Computed values

BaHgKSb [P-43m]
functional: HSE
remark: doubtful: it includes the strain energy of another functional's geometry
ΔE vs. F-43m order: 5.173 meV atom⁻¹

AsIrZr [P4/nmm]
functional: RPA@r2SCAN
ΔE vs. F-43m order: 471.5 meV atom⁻¹

CaFeGeO6Sr [P4/nmm]
functional: TM
remark: doubtful: it includes the strain energy of another functional's geometry
ΔE vs. F-43m order: -29.66 meV atom⁻¹

MgScCuZn [P-43m]
functional: GGA-PBEsol
remark: doubtful
ΔE vs. F-43m order: 52.55 meV atom⁻¹